According to transition-state theory on r2SCAN+rVV10, (benzene)(1,3-cyclohexadiene)ruthenium adsorbed on a full inhibitor layer of bis(dimethylamino)dimethylsilane (bound by SiMe2(NMe2)2 → SiC6H17N2* + ½ H2; 1.9 per nm²), less one molecule per cell, on bare Ru(0001) (1.57 nm² cell) (remark: not checked against measurements; with estimated vibrations) has an Arrhenius activation energy Ea,des for desorption of the intact molecule, T = 250 °C of 2.21 eV, a log10 A (s⁻¹), molecular desorption, 250 °C of 18.1, a log10 k_des (k_des in s⁻¹) for desorption of the intact molecule at 150 °C of -8.2, a log10 k_des (k_des in s⁻¹) for desorption of the intact molecule at 250 °C of -3.1 and a log10 k_des (k_des in s⁻¹) for desorption of the intact molecule at 350 °C of 0.3.
According to transition-state theory on rev-vdW-DF2//r2SCAN+rVV10, MoCl5 adsorbed on a full inhibitor layer of butylamine (bound by BuNH2 → C4H11N*; 1.7 per nm²), less one molecule per cell, on a-Si₃N₄ with 4.3 NH₂/nm² and 4.3 NH/nm² (1.16 nm² supercell) (remark: not checked against measurements; a better pose may have been missed; one patch of a glass that a learned potential made; the slab has a lower form; with estimated vibrations) has an Arrhenius activation energy Ea,des for desorption of the intact molecule, T = 400 °C of 1.70 eV, a log10 k_des (k_des in s⁻¹) for desorption of the intact molecule at 250 °C of 2.7, a log10 k_des (k_des in s⁻¹) for desorption of the intact molecule at 400 °C of 6.4 and a log10 k_des (k_des in s⁻¹) for desorption of the intact molecule at 550 °C of 8.7.
According to transition-state theory on HSE06-D3(BJ)//r2SCAN+rVV10, MoO2Cl2 adsorbed on a full inhibitor layer of HCOOH (bound by HCOOH + OH* → CHO2* + H2O; 4.5 per nm²) on non-crystalline Al₂O₃ with 7.2 surface OH groups per square nanometer (1.11 nm² supercell) (remark: not checked against measurements; one patch of a glass that a learned potential made; the slab has a lower form; with estimated vibrations) has an Arrhenius activation energy Ea,des for desorption of the intact molecule, T = 400 °C of 1.07 eV, a log10 k_des (k_des in s⁻¹) for desorption of the intact molecule at 250 °C of 7.5, a log10 k_des (k_des in s⁻¹) for desorption of the intact molecule at 400 °C of 9.8 and a log10 k_des (k_des in s⁻¹) for desorption of the intact molecule at 550 °C of 11.3.
At the transition-state theory on rev-vdW-DF2//r2SCAN+rVV10 level, benzaldehyde adsorbed on clean Mo(110) surface (1.12 nm² supercell) (remark: this method missed its lab check on desorption) shows an Arrhenius activation energy Ea,des for desorption of the intact molecule, T = 250 °C of 4.26 eV, a log10 k_des (k_des in s⁻¹) for desorption of the intact molecule at 150 °C of -31.1, a log10 k_des (k_des in s⁻¹) for desorption of the intact molecule at 250 °C of -21.3, a log10 k_des (k_des in s⁻¹) for desorption of the intact molecule at 350 °C of -14.8 and a log10 k_des (k_des in s⁻¹) for desorption of the intact molecule at 450 °C of -10.0.
At the transition-state theory on r2SCAN+rVV10 level, tetrakis(dimethylamido)hafnium adsorbed on native oxide of tungsten, modeled as amorphous WO₃ with 4.1 OH per nm² (1.46 nm² supercell) (remark: not checked against measurements; one patch of a glass that a learned potential made) shows an Arrhenius activation energy Ea,des for desorption of the intact molecule, T = 250 °C of 1.80 eV, a log10 A (s⁻¹), molecular desorption, 250 °C of 21.7, a log10 k_des (k_des in s⁻¹) for desorption of the intact molecule at 150 °C of 0.3, a log10 k_des (k_des in s⁻¹) for desorption of the intact molecule at 250 °C of 4.4, a log10 k_des (k_des in s⁻¹) for desorption of the intact molecule at 350 °C of 7.1 and a log10 k_des (k_des in s⁻¹) for desorption of the intact molecule at 450 °C of 9.1.
At the transition-state theory on HSE06-D3(BJ)//r2SCAN+rVV10 level, MoCl5 adsorbed on a full inhibitor layer of pivalic acid (bound by tBuCOOH + OH* → C5H9O2* + H2O; 2.8 per nm²), less one molecule per cell, on non-crystalline SiO₂ with 4.1 surface OH groups per square nanometer (1.45 nm² supercell) (remark: not checked against measurements; one patch of a glass that a learned potential made; the slab has a lower form; with estimated vibrations) shows an Arrhenius activation energy Ea,des for desorption of the intact molecule, T = 400 °C of 1.10 eV, a log10 k_des (k_des in s⁻¹) for desorption of the intact molecule at 250 °C of 6.8, a log10 k_des (k_des in s⁻¹) for desorption of the intact molecule at 400 °C of 9.2 and a log10 k_des (k_des in s⁻¹) for desorption of the intact molecule at 550 °C of 10.7.
According to transition-state theory on rev-vdW-DF2//r2SCAN+rVV10, RuO4 adsorbed on a full inhibitor layer of ethanethiol (bound by EtSH → C2H5S* + ½ H2; 5.0 per nm²) on clean TiN(100) surface (1.78 nm² supercell) (remark: not checked against measurements; the adsorbed precursor is ionized, so this holds only at about one per cell; with estimated vibrations) has an Arrhenius activation energy Ea,des for desorption of the intact molecule, T = 250 °C of 0.46 eV, a log10 k_des (k_des in s⁻¹) for desorption of the intact molecule at 150 °C of 9.9, a log10 k_des (k_des in s⁻¹) for desorption of the intact molecule at 250 °C of 11.0 and a log10 k_des (k_des in s⁻¹) for desorption of the intact molecule at 350 °C of 11.7.
According to transition-state theory on HSE06-D3(BJ)//r2SCAN+rVV10, pentanenitrile adsorbed on non-crystalline HfO₂ with 6.7 surface OH groups per square nanometer (1.19 nm² supercell) (remark: not checked against measurements; one patch of a glass that a learned potential made) has an Arrhenius activation energy Ea,des for desorption of the intact molecule, T = 250 °C of 1.12 eV, a log10 k_des (k_des in s⁻¹) for desorption of the intact molecule at 150 °C of 4.4, a log10 k_des (k_des in s⁻¹) for desorption of the intact molecule at 250 °C of 7.0, a log10 k_des (k_des in s⁻¹) for desorption of the intact molecule at 350 °C of 8.7 and a log10 k_des (k_des in s⁻¹) for desorption of the intact molecule at 450 °C of 9.9.